{"compound": "monoclinic HfO2", "space_group": "P21/c, #14", "system": "nearest-neighbor Mg_{Hf}–Y_{Hf} pair, charge 0, spin 1/2, about C1 symmetry, nucleus: O with 1 O at 1.32 Å, 1 Hf at 2.26 Å and 1 Y at 2.39 Å, 1.32 Å from the atom with the most spin", "method": "r2SCAN on HSE06 geometries", "Voronoi atomic spin population ρ [electrons]": 0.365}